Calculations on ordered Zr<sub>0.5</sub>Ti<sub>0.5</sub>Si<sub>2</sub> [No. 38] ((001)-plane biaxial strain: +0.5%) with PBE yield a DOS near E<sub>F</sub> (about ±0.2 eV) of 0.242 states/eV per atom, an energy difference ΔE with respect to the unstrained lattice of 0.665 meV per atom and an avg. in-plane stress (+ = tension) of 1.472 GPa. Calculations on LaLuTa<sub>2</sub>O<sub>8</sub> [No. 5] ((100)-plane biaxial strain: -2.4%) with LDA (remark: doubtful) yield a hole conductivity effective mass (directional harmonic mean) of 2.572 m_0. With PET-MAD-S 1.6+D3(BJ) (machine-learned potential), we obtain for Janus SnSSe [No. 156] a cell volume per atom of 24.4 Å3/atom. With WC, we obtain for RbLaS2 [R-3m, No. 166] ((0001)-plane biaxial strain: +2%) a computed E<sub>g</sub>^dir of 2.782 eV. Calculations on ordered Sc<sub>0.8</sub>In<sub>0.2</sub>N [No. 139] with SevenNet-l3i5+D3(BJ) (machine-learned potential) yield a frequency of the lowest Γ-point optical mode (negative values denote imaginary frequencies) of 108.3 cm-1. Calculations on Na2Zn3Te4 [P-43m] (-0.5% biaxial strain in the (111) plane) with HSE06@PBE yield a computed band gap E<sub>g</sub> of 1.89 eV. Calculations on niobia [No. 59] (under uniaxial strain of +1% in the [001] direction) with CHGNet 0.3.0 (machine-learned potential) (remark: without LO-TO splitting) yield a highest phonon wavenumber at q = 0 (without LO–TO splitting) of 868 cm-1. Experiment gives unstrained Nb2O5 (H, P2/m) a highest zone-centre phonon of 995 cm⁻¹ (298 K). Calculations on a 2D slab of Ca<sub>2</sub>FeO<sub>3</sub>Cl (ε<sub>biax</sub> = +2% in plane) with PBE yield a nearest-neighbor distance averaged over all atoms of 2.206 Å, a geometric thickness (center to center of the outermost atoms) of 11.72 Å, a minimum first-shell distance around Fe of 1.910 Å and a maximum first-shell bond length around iron of 1.965 Å.